Calculated properties

formula & space group & method & remark & formation energy referenced to the R3 phases of CdIn$_{2}$SiO$_{6}$ and CdGa$_{2}$SiO$_{6}$ [meV atom⁻¹] \\
\hline
CdInGaSiO$_{6}$ & R3, #146 & SCAN & doubtful: it includes the strain energy of another functional's geometry & -22.23 \\